DFT results

According to HSE06, the complex formed by a substitutional zinc impurity at the gallium site and a substitutional magnesium impurity at the gallium site in hexagonal gallium mononitride (charge -1, spin 1/2, about C1 symmetry, nucleus: Ga with 4 N at 1.92 to 1.95 Å, 1.92 Å from the atom with the most spin, mean of 2 alike) (remark: the sign means little, as η is near 1) has a ⁶⁹Ga nuclear quadrupole coupling eQV_zz/h of 3.84 MHz and an EFG asymmetry parameter η of 0.91.